Calculated properties

[r2SCAN meta-GGA] W2TiCN2 (#8): average DOS within approximately ±0.2 eV of the Fermi level = 0.081 states/eV per atom, direction-averaged ω_p = 1.595 eV, product of resistivity and electron mean free path, averaged over directions = 81.80 10⁻¹⁶ Ω m²
[GAM] MoTa4Ti (#12), -0.75% uniaxial strain along [100]: average DOS within approximately ±0.2 eV of the Fermi level = 1.249 states/eV per atom
[DFT-LDA] RuZr2Mg3 (#123): average DOS within approximately ±0.2 eV of the Fermi level = 0.911 states/eV per atom
[LAK] Ti4CN3 (#47), on the lattice of Hf4CN3: average DOS within approximately ±0.2 eV of the Fermi level = 0.511 states/eV per atom
[HISS] Pd2PtHf (#139): average DOS within approximately ±0.2 eV of the Fermi level = 0.275 states/eV per atom, mean Fermi speed = 7.053 10⁵ m/s
[GW (G₀W₀@PBE)] hcp Au (P63/mmc), started as hcp: average DOS within approximately ±0.2 eV of the Fermi level = 0.283 states/eV per atom, mean Fermi speed = 13.73 10⁵ m/s
[HISS+SOC] W3Ta2Nb (#35): average DOS within approximately ±0.2 eV of the Fermi level = 0.656 states/eV per atom
[r2SCAN meta-GGA] SnNi2Sb (#187), -1.2% biaxial strain in the (0001) plane: average DOS within approximately ±0.2 eV of the Fermi level = 0.467 states/eV per atom, mean Fermi speed = 6.786 10⁵ m/s, direction-averaged ω_p = 6.222 eV, intraband plasma frequency ω_p (E ∥ ab) = 6.731 eV, c-axis Drude plasma frequency = 5.050 eV, product of resistivity and electron mean free path, averaged over directions = 9.599 10⁻¹⁶ Ω m²
[r2SCAN meta-GGA] SrCd2PtPb (I4mm), on the lattice of SrMg2PtPb: average DOS within approximately ±0.2 eV of the Fermi level = 0.499 states/eV per atom
[r2SCAN+SOC] NiBaPF (#129): average DOS within approximately ±0.2 eV of the Fermi level = 0.376 states/eV per atom
[r2SCAN meta-GGA] InB3As2Sb2 (#160): average DOS within approximately ±0.2 eV of the Fermi level = 0.064 states/eV per atom
[HSE06 hybrid DFT] AgPtTi (#107): average DOS within approximately ±0.2 eV of the Fermi level = 0.306 states/eV per atom, mean Fermi speed = 5.408 10⁵ m/s, Voigt–Reuss–Hill shear modulus = 63.08 GPa, aggregate Young's modulus Y (VRH) = 167.3 GPa, elastic stiffness c11 = 221.8 GPa, elastic stiffness c12 = 177.9 GPa
[DFT-LDA] VHf2MoC4 (Pmmm): average DOS within approximately ±0.2 eV of the Fermi level = 0.445 states/eV per atom
[DFT (PBEsol)] GaZr2C (#166): average DOS within approximately ±0.2 eV of the Fermi level = 0.347 states/eV per atom, mean Fermi speed = 5.054 10⁵ m/s, Voigt–Reuss–Hill shear modulus = 82.90 GPa, aggregate Young's modulus Y (VRH) = 206.6 GPa, elastic stiffness c11 = 287.4 GPa, elastic stiffness c12 = 68.35 GPa
[r2SCAN+SOC] palladium tetrachloride (PdCl4) (#109): average DOS within approximately ±0.2 eV of the Fermi level = 0.670 states/eV per atom
[OFR2] InBa2 (#140): average DOS within approximately ±0.2 eV of the Fermi level = 0.974 states/eV per atom
[HSE06 hybrid DFT] ordered W0.5Mo0.5Rh (#139): average DOS within approximately ±0.2 eV of the Fermi level = 0.366 states/eV per atom, mean Fermi speed = 9.112 10⁵ m/s
[DFT-LDA] Ag2SrGeSi (#107): average DOS within approximately ±0.2 eV of the Fermi level = 0.300 states/eV per atom
[WC] TaIr (Cmcm): average DOS within approximately ±0.2 eV of the Fermi level = 0.596 states/eV per atom, mean Fermi speed = 3.938 10⁵ m/s
[HISS] PtNb2Ta2 (#8): average DOS within approximately ±0.2 eV of the Fermi level = 0.577 states/eV per atom
[optB88-vdW] TlWOBr4 (#12), +0.8% biaxial strain in the (100) plane: average DOS within approximately ±0.2 eV of the Fermi level = 0.888 states/eV per atom
[r2SCAN+SOC] Ag2LaSrSi2 (#164), on the lattice of SrLaAg2Ge2: average DOS within approximately ±0.2 eV of the Fermi level = 0.587 states/eV per atom
[r2SCAN+SOC] MoCr3Nb2 (#166), +1% biaxial strain in the (0001) plane, other dimensions held: average DOS within approximately ±0.2 eV of the Fermi level = 1.083 states/eV per atom, energy difference ΔE with respect to the unstrained lattice = 4.639 meV per atom, mean in-plane stress (negative in compression) = 4.939 GPa
[TM] In4NAs3 (P3m1): average DOS within approximately ±0.2 eV of the Fermi level = 0.092 states/eV per atom
[rSCAN] Y2Si3 (#44): average DOS within approximately ±0.2 eV of the Fermi level = 0.295 states/eV per atom
[MS0] Cu2Pt3 (#164): average DOS within approximately ±0.2 eV of the Fermi level = 0.772 states/eV per atom
[DFT (PBEsol)] PdHf2N (#166): average DOS within approximately ±0.2 eV of the Fermi level = 0.556 states/eV per atom, mean Fermi speed = 3.949 10⁵ m/s, Voigt–Reuss–Hill shear modulus = 73.77 GPa, aggregate Young's modulus Y (VRH) = 196.1 GPa, elastic stiffness c11 = 315.6 GPa, elastic stiffness c12 = 117.4 GPa
[DFT-LDA] Zn3PdRh2 (#123): average DOS within approximately ±0.2 eV of the Fermi level = 0.428 states/eV per atom
[DFT (PBEsol)] NbRh2Hg (I4/mmm), +1% biaxial strain in the (001) plane: average DOS within approximately ±0.2 eV of the Fermi level = 0.425 states/eV per atom, mean Fermi speed = 5.451 10⁵ m/s, energy difference ΔE with respect to the unstrained lattice = 2.190 meV per atom, mean in-plane stress (negative in compression) = 2.226 GPa
[HSE06 hybrid DFT] CaGeSi (#74): average DOS within approximately ±0.2 eV of the Fermi level = 0.344 states/eV per atom
[DFT-LDA] TaRhNi2 (I-4m2): average DOS within approximately ±0.2 eV of the Fermi level = 0.763 states/eV per atom, mean Fermi speed = 2.787 10⁵ m/s
[HISS] fcc iridium, +0.8% uniaxial strain along [110]: average DOS within approximately ±0.2 eV of the Fermi level = 0.643 states/eV per atom, mean Fermi speed = 10.17 10⁵ m/s